First-principles data

We ran r2SCAN+rVV10 on a bcc Na(110)/β-W(110) junction and found that its interface separation energy is 1.55 J m⁻², its shortest film–substrate distance is 3.06 Å and its ΔΦ (Na relative to W) is -1.76 eV.
When a hexagonal LaSeF(10$\bar{1}$0)/cubic CuCl(110) junction is calculated with r2SCAN+rVV10, the interface separation energy is 0.280 J m⁻², the shortest film–substrate distance is 2.21 Å and the interfacial dipole shift is -0.285 eV.
We ran r2SCAN+rVV10 on a fcc Al(100)/PbFCl-type CaHBr(001) junction (remark: this method failed a lab check: work of separation) and found that its interface separation energy is 0.218 J m⁻².
We ran r2SCAN+rVV10 on a cubic ScPt$_3$(110)/cubic BP(110) junction (remark: this method failed a lab check: work of separation) and found that its interface separation energy is 3.36 J m⁻².
We ran r2SCAN+rVV10 on P63/mmc WB2(0001) on Pmmn Ag3Sn(100) and found that its interface separation energy is 3.53 J m⁻², its shortest film–substrate distance is 2.90 Å and its ΔΦ (WB$_2$ relative to Ag$_3$Sn) is 0.287 eV.
When Pm-3n Mo3Ga(100) on Fm-3m ZrN(100) is calculated with r2SCAN+rVV10, the interface separation energy is 2.83 J m⁻², the shortest film–substrate distance is 2.11 Å and the ΔΦ (Mo$_3$Ga relative to ZrN) is 1.77 eV.
We ran r2SCAN+rVV10 on BL Sb$_2$S$_2$O and found that its separation work is 0.359 J m⁻², its tangential stiffness is 20.4 GPa/nm and its van der Waals gap (nucleus to nucleus) is 2.03 Å.
When a cubic ZrMo$_2$(111)/cubic HfW$_2$(111) junction is calculated with r2SCAN+rVV10, the interface separation energy is 6.92 J m⁻², the shortest film–substrate distance is 2.70 Å and the ΔΦ (ZrMo$_2$ relative to HfW$_2$) is -1.60 eV.